Simulation summary

O vacancy with added N near the amorphous SiO2/amorphous InGaZnO4 interface, at a depth of 0.3 Å in amorphous SiO2 from interface 1
functional: TASK
remark: one site in one model; a metastable level in HSE06; the defect moves or rebonds away from this site; a nearby site is lower; a lower state of another sort isn't counted; includes a wider rearrangement of the stack; an unsure charge correction; its depth differs with its charge; the same calculation in HSE06 missed its lab check
transition level above valence band of amorphous InGaZnO4 (+4/+3): 0.44 eV

In4AsP3 (#215), interstitial K, atomically ordered alloy, each species in equilibrium with its pure elemental phase
functional: DFT-HSE06
remark: a lower state may be missing; not checked against measurements
formation energy with Fermi level in mid gap: 1.46 eV
most stable charge with Fermi level in mid gap: 1 e
formation energy with Fermi level at valence band top (charge +1): 0.89 eV

amorphous gallium-zinc oxide (5:1 Ga:Zn), Zn atom (bonded to 4 O; to 3 O without the defect; 2.54 Å from the defect) at interstitial H (charge -1; as a hydroxyl; nearest metals Ga at 2.4 Å, Zn at 2.5 Å, Zn at 2.5 Å, Ga at 2.6 Å and Ga at 2.7 Å)
functional: LAK on r²SCAN geometries
remark: such values missed their lab check; a learned potential made the glass; metals trap two of the electrons; includes a lasting rearrangement of the glass
quadrupole coupling C_Q of ⁶⁷Zn: 30.7 MHz

ZnO, complex formed by S on the O site and N on the O site, charge +2, spin 1/2, about C1 symmetry, nucleus: Zn with 2 O at 1.85 to 1.86 Å, 1 N at 2.07 Å and 1 S at 2.38 Å, 2.07 Å from the atom with the most spin
functional: DFT-HSE06
remark: the isotropic part lacks core polarization
principal ⁶⁷Zn hyperfine value (smallest in size): 2.53 MHz
principal ⁶⁷Zn hyperfine value (middle in size): -12.2 MHz
principal ⁶⁷Zn hyperfine value (largest in size): -16.3 MHz

TiO2(101) (anatase, clean surface), N atom (bonded to 2 C and Si, and to Ti of the surface; one of 2 alike) of intact adsorbed SiMe2(NMe2)2, adsorbed at a surface density of 0.86 × 10¹⁴ per cm²
functional: r²SCAN on r²SCAN+rVV10 geometries
Bader charge of N (ground state): -1.46 e
Bader charge of N (with the core hole, counting its charge): -1.30 e
adsorbate's gain of Bader electrons with the core hole (which overstates the charge transfer): 0.17

amorphous In-Ga-Zn oxide (In:Ga:Zn = 5:1:6), O atom (bonded to 1 In, 1 Ga and 1 Zn; 2.83 Å from the defect) at an O vacancy holding two H (charge +2; as one H on metal and a hydroxyl; the missing O was bonded to 4 Zn; nearest metals Zn at 1.9 Å, Zn at 1.9 Å, Zn at 2.0 Å, Zn at 2.0 Å and Ga at 3.6 Å)
functional: DFT-r2SCAN
remark: not checked against measurements; a learned potential made the glass; without the cell's charged background, about 0.2 eV higher per unit of positive charge; with the core hole its sign may differ
initial-state O 1s binding-energy shift (relative to its element's mean in the defect-free film): 0.67 eV
initial-state O 1s binding-energy shift (relative to the same atom without the defect): 0.23 eV

titanium substituting for aluminum at the coincidence interface between Al-terminated θ-CuAl2(001) and TiN(001), solute on an Al site 1.0 Å from the interface, one per 0.72 nm², 1:4 cell match, 0° rotation, TiN strain 0.3% and 0.3%
functional: DFT-r2SCAN
remark: not checked against measurements; an idealized interface, with no sites tried inside the TiN
segregation energy from a substitutional site in bulk CuAl2 (negative if bound): -0.04 eV

clean Au(111), ordered monolayer of the phosphonic acid C6H2F5O3P (R-PO(OH)2 → RPO3H* + ½ H2, R = pentafluorophenyl), areal density 3.43 nm⁻², 2-molecule supercell
functional: r²SCAN+rVV10 on rev-vdW-DF2 geometries
remark: not checked against measurements; without the herringbone reconstruction
reaction energy per molecule (from the uncoated surface and the gas, negative if favourable): -0.96 eV
work function of the uncoated surface: 5.28 eV